First-principles data

Q: What does harmonic transition-state theory on r2SCAN+rVV10//rev-vdW-DF2 give for the reaction Al(CH3)3Cl* → Al(CH3)2Cl* + CH3* on Ru(0001) (remark: the same calculation in rev-vdW-DF2 missed its lab check on barriers; a bond is so stretched that an adsorbate may be little more than its pieces; the path may not begin at the reactant's pose; only an estimate, as no saddle converged; further bonds break past the saddle)?
A: The base-10 logarithm of the forward reaction rate constant in s⁻¹ at 200 °C is -1.9, the base-10 logarithm of the forward reaction rate constant in s⁻¹ at 300 °C is 0.8 and the base-10 logarithm of the forward reaction rate constant in s⁻¹ at 400 °C is 2.7.

Task: estimate the harmonic transition-state theory on RPBE//rev-vdW-DF2 result for the reaction Mo((CH3)3CN)2(N(CH3)2)2* → Mo((CH3)3CN)(N(CH3)2)2* + (CH3)3CN* on Mo(110) precovered with 4.6 NH per nm² (1.75 nm² cell) (remark: may be too fast, as any rise to the separated fragments isn't counted; the reactant is unbound in this method, so this means little).
Answer: base-10 logarithm of the forward reaction rate constant in s⁻¹ at 200 °C 8.5, base-10 logarithm of the forward reaction rate constant in s⁻¹ at 300 °C 9.4 and base-10 logarithm of the forward reaction rate constant in s⁻¹ at 400 °C 10.1

Task: estimate the harmonic transition-state theory on optB88-vdW//rev-vdW-DF2 result for the reaction Rh(EtCp)(cod)* + H* → Rh(cod)* + EtCpH* on Rh(111) (EtCpH: 1-ethylcyclopentadiene, cod: 1,5-cyclooctadiene) (remark: the same calculation in rev-vdW-DF2 missed its lab check on barriers; only an estimate, as no saddle converged; further bonds break past the saddle).
Answer: log₁₀(k_1/s⁻¹), forward step, per site with θ = 1 for each adsorbed reactant, T = 200 °C 2.5, log₁₀(k_1/s⁻¹), forward step, per site with θ = 1 for each adsorbed reactant, T = 300 °C 4.2, log₁₀(k_1/s⁻¹), forward step, per site with θ = 1 for each adsorbed reactant, T = 400 °C 5.4 and log10(k_rev/s⁻¹) at 300 °C, per site at unit coverages -8.2

Q: What does harmonic transition-state theory on optB88-vdW//rev-vdW-DF2 give for SiClF2(ads) → SiClF(ads) + F(ads) on Si-terminated tetragonal MoSi2(112) (remark: the same calculation in rev-vdW-DF2 missed its lab check on barriers; the saddle has no imaginary mode on a rigid slab)?
A: The base-10 logarithm of the forward reaction rate constant in s⁻¹ at 200 °C is 7.2, the base-10 logarithm of the forward reaction rate constant in s⁻¹ at 300 °C is 8.1, the base-10 logarithm of the forward reaction rate constant in s⁻¹ at 400 °C is 8.7 and the log10(k_rev/s⁻¹) at 300 °C, per site at unit coverages is 7.8.